Within r2SCAN with HSE06 band edges, Cu vacancy in 2H-CuInO2 in P63/mmc (in the growth that favours it most) is found to have a defect formation energy at mid-gap of 1.29 eV. Within DFT-r2SCAN, the (001) surface plane of SrCaCuSi3 in Fmmm (terminated by 2 Ca over CuSi and, on the other side, terminated by CuSi over 2 Si) is found to have a surface energy γ̄ (mean of top and bottom surfaces) of 1.43 J m⁻² and an average isotropic surface stress (positive = tensile) of 0.2 N/m.